DFT results

Task: estimate the ωB97M-V//ωB97X-D3(BJ) result for the gas-phase dissociative electron attachment e⁻ + ReO(OMe) → Re(OMe) + O⁻ (remark: not checked against measurements).
Answer: thermochemical threshold energy at 0 K 5.43 eV

Task: estimate the B2GP-PLYP-D3(BJ)//ωB97X-D3(BJ) result for Ir(CO)2⁻ formation from gaseous Ir(SiH3)(CO)2 by electron-induced dipolar dissociation with loss of SiH3⁺ (remark: not checked against measurements).
Answer: thermochemical threshold energy at 0 K 8.67 eV

Q: What does B2GP-PLYP-D3(BJ)//ωB97X-D3(BJ) give for the gas-phase dissociative ionization e⁻ + AcOtBu → (CH3)3COCO⁺ (as loosely held pieces) + CH3 + 2 e⁻ (parent molecule: tert-butyl acetate) (remark: this method's mean absolute error is over its lab check's limit)?
A: The thermochemical threshold energy at 0 K is 9.43 eV.

Q: What does r2SCAN-D4//ωB97X-D3(BJ) give for the gas-phase dissociative ionization e⁻ + iPrOH → (CH3)2COH + H⁺ + 2 e⁻ (parent molecule: isopropanol)?
A: The thermochemical threshold energy at 0 K is 17.30 eV.